Simulation summary

Task: estimate the HSE06 hybrid DFT result for Al3Ga3Sb2PAs3 (010) (Cm) (6.1 Å film).
Answer: surface energy per unit area 0.70 J/m^2

Q: What does DFT (PBEsol) give for Ni3Ta2 (110) (P4/nmm) (8.9 Å film)?
A: The surface energy per unit area is 2.47 J/m^2.

Task: estimate the AM05 result for NiPt3RhW (110) (Cmcm) (8.1 Å film) (remark: doubtful: it includes the strain energy of another functional's geometry).
Answer: surface energy per unit area 2.72 J/m^2

Task: estimate the PET-OMAD-S (machine-learned potential) result for Pt8Ru (110) (I4/mmm) (5.9 Å film).
Answer: surface energy per unit area 1.96 J/m^2

Task: estimate the r2SCAN+SOC result for Y2SiS (100) (I41/amd) (11.2 Å film).
Answer: surface energy per unit area 0.80 J/m^2

Q: What does HSE06 hybrid DFT give for InSc2Y3N6 (010) (Cmmm) (14.2 Å film)?
A: The surface energy per unit area is 1.07 J/m^2.

Q: What does DFT (PBEsol) give for PdTa5 (100) (Cmmm) (6.9 Å film)?
A: The surface energy per unit area is 2.54 J/m^2.

Task: estimate the r2SCAN meta-GGA result for Al3InAs4 (11-20) (P3m1) (4.1 Å film).
Answer: surface energy per unit area 0.58 J/m^2

Q: What does DFT (PBEsol) give for HfSrP2 (11-20) (R3m) (11.5 Å film)?
A: The surface energy per unit area is 1.04 J/m^2.

Q: What does PET-OMat-S (machine-learned potential) give for the (100) surface of YMoO3 (Pnma) (5.9 Å film) (remark: not the ground state)?
A: The surface energy per unit area is 1.49 J/m^2.

Task: estimate the MS-PBEl result for Heusler InPd2Zr (110) (4.6 Å film) (remark: doubtful: it includes the strain energy of another functional's geometry).
Answer: surface energy per unit area 1.34 J/m^2

Task: estimate the optB88-vdW result for the (10-10) surface of ScAl2 (P63/mmc) (13.8 Å film) (remark: doubtful: it includes the strain energy of another functional's geometry).
Answer: surface energy per unit area 1.41 J/m^2